DFT results

According to DFT (r2SCAN), orthorhombic In3GaAl2P6 (space group C222) has a computed E_gap of 1.9 eV. At the DFT (r2SCAN) level, a neutral Ge vacancy (site 3 of 5) in orthorhombic ordered Ge0.9375Si0.0625 (space group Fmm2) (supercell of 32 atoms, under germanium-rich conditions) (remark: doubtful) shows a formation enthalpy of 2.9 eV. According to DFT (r2SCAN), a neutral Ca vacancy in tetragonal CaZn4Ge3 (space group P4/mmm) (calculated in a cell of 32 atoms) has an average displacement of first-nearest-neighbor atoms away from the defect site of -0.042 angstrom and a largest displacement of a host atom of 0.083 angstrom. According to HSE06+D3(BJ), a 2D sheet of monoclinic Hf2VS4Te2 (space group C2/m) (2 ML) has a computed E_gap of 0.0 eV. According to hybrid DFT (HSE06), the (100) surface plane of monoclinic ordered InP0.4As0.6 (space group C2) (9.5 Å slab) has an E_vac − E_VBM of 4.8 eV. According to HSE12s, the (11-20) surface plane of rhombohedral Ti3WRu4 (space group R-3m) (8.6 Å slab) (remark: doubtful: it includes the strain energy of another functional's geometry) has an E_surf of 2.6 J/m^2. At the r²SCAN+SOC level, MgLaPd2Ga (space group I-4m2) shows an average DOS within approximately ±0.4 eV of the Fermi level of 0.555 states/eV per atom. At the hybrid DFT (HSE06) level, a neutral As vacancy (site 3 of 4) in monoclinic In3Ga3As4Sb2 (space group Pm) (24-atom simulation cell, with respect to the elemental phases) shows a formation enthalpy of 2.4 eV. According to DFT (r2SCAN), tetragonal Ag4SnSe5 (space group I4/m) has an average DOS within approximately ±0.2 eV of the Fermi level of 0.362 states/eV per atom. At the DFT (LDA) level, the (100) surface of Pb5Se2Te3 (space group Immm) (6.7 Å film) (remark: doubtful: the cells may differ in a second way, such as a distortion that only some of them made, so their differences needn't come from the stated change) shows an E_vac − E_VBM of 4.8 eV. According to hybrid DFT (HSE06), La2NiTiO6 (space group R-3) (remark: not the ground state) has a lattice parameter a of 5.580 angstrom, a c of 13.35 angstrom, a volumetric mass density of 6.649 g cm⁻³, an average nearest-neighbor distance of 2.043 angstrom and a minimum nearest-neighbour distance of 1.942 angstrom. According to DFT (r2SCAN), NbRh4Al5 (space group P4/mmm) has a V/N of 14 Å³/atom. According to r²SCAN+rVV10, a neutral Se vacancy (site 1 of 6) in monoclinic TaWMoSe6 (space group Cm) (calculated in a cell of 27 atoms) has an average DOS within approximately ±0.4 eV of the Fermi level of 0.380 states/eV per atom. At the DFT (r2SCAN) level, a neutral Ba vacancy in orthorhombic BaPd2Al5 (space group Immm) (32-atom simulation cell, with respect to the elemental phases) shows a formation enthalpy of 3.7 eV. At the r²SCAN+SOC level, tetragonal Sc2AgSi2 (space group P4/mbm) shows an average DOS within approximately ±0.4 eV of the Fermi level of 0.454 states/eV per atom. According to hybrid DFT (HSE06), orthorhombic Ca3FeN3 (space group Cmcm) has a largest local magnetic moment (spin contribution) of 2.506 μB. At the HISS level, a thin (110)-oriented layer of Ir5CoAl4 (thickness ≈ 8 Å, Ni substituted for the outermost Co) (remark: doubtful: the cells may be in different spin or electronic states, so their differences needn't come from the stated change) shows a spin polarisation in the vicinity of the Fermi level of 10.83 % and a largest local magnetic moment (spin contribution) of 2.366 μB. According to DFT (LDA), the (001) surface plane of monoclinic Ir2In5 (space group C2/c) (11.4 Å slab) has an average DOS within approximately ±0.2 eV of the Fermi level of 0.388 states/eV per atom. According to DFT (r2SCAN), the (100) surface plane of tetragonal Ba4SbTe2Br (space group I4/mmm) (6.9 Å slab) has a computed minimum direct band gap of 1.279 eV. At the DFT (PBEsol) level, the (001) surface plane of tetragonal AgCu4 (space group P4/nmm) (17.1 Å slab) shows an average nearest-neighbor distance of 2.520 angstrom, a film thickness t from the outermost nuclear positions of 14.88 angstrom and a minimum nearest-neighbour distance of 2.477 angstrom. At the r²SCAN+SOC level, the (111) surface plane of L12 TaRh3 (11.1 Å slab) shows an average DOS within approximately ±0.2 eV of the Fermi level of 0.795 states/eV per atom. At the DFT (r2SCAN) level, a Mn atom occupying a Cu lattice site in α-CuI2O6 (1 in every 4 substituted) shows a lattice parameter a of 5.588 angstrom, a cell length b of 5.135 angstrom, a c of 9.362 angstrom, an average distance from the dopant site to its 4 nearest neighbors of 2.104 angstrom and a volume change per atom of 1.188 %. At the B1WC level, an Al atom occupying an In lattice site in orthorhombic In2Ga2PAs3 (space group Cmm2) (1 in every 8 substituted) shows a computed maximum gap around the Fermi energy of 0.994 eV and a computed energy gap between occupied and unoccupied states of 0.994 eV. According to DFT (PBEsol), monoclinic Ca2LaInSe4 (space group P2/m) has a bulk modulus B of 46 GPa. According to hybrid DFT (HSE06), tetragonal Ag4Cu3 (space group I4mm) has an average DOS within approximately ±0.2 eV of the Fermi level of 0.235 states/eV per atom. At the DFT (PBEsol) level, hexagonal WRh5 (space group P-62m) shows an average DOS within approximately ±0.2 eV of the Fermi level of 1.043 states/eV per atom, an isotropic shear modulus μ (Hill approximation) of 141.3 GPa, a VRH Young's modulus of 368.1 GPa, an elastic stiffness constant C11 of 515.2 GPa, an elastic stiffness constant C12 of 211.4 GPa and an elastic stiffness constant C13 of 193.6 GPa. At the AM05 level, Fe substituting for In (site 4 of 4) in In2BAs3 (space group P3m1) (1 in 16) (remark: doubtful: it includes the strain energy of another functional's geometry) shows a substitution energy E_sub of 1.1 eV. According to DFT (r2SCAN), a thin (110)-oriented layer of CrIr4 (around 8 Å thick, {210} surface in the parent cubic setting, substitutional Co on the outermost Ir sites) has a net magnetic moment μ of 0.9 μ_B/atom. According to hybrid DFT (HSE06), the (001) surface plane of cubic PdIn (space group P213) (5.2 Å slab) (remark: doubtful: it includes the strain energy of another functional's geometry) has an E_surf of 1.0 J/m^2. According to DFT (PBEsol), neutral antisite Au on the U sublattice in cubic UAuCu4 (space group F-43m) (24-atom simulation cell, with respect to the elemental phases) (remark: not the ground state) has a formation enthalpy of 0.4 eV. At the v2-sregTM level, a thin (100)-oriented layer of Ti3Ru4Al (around 9 Å thick, {110} surface in the parent cubic setting, substitutional Ir on the outermost Al sites) shows an average DOS within approximately ±0.2 eV of the Fermi level of 0.843 states/eV per atom. At the DFT (r2SCAN) level, triclinic Hg6Zn3TeS5Se3 (space group P1) (dopant pair: middle) (remark: doubtful: the reference from which the result counts may be unsound) shows a pairwise interaction energy ΔE_int (positive = repulsive) of -0.043 eV.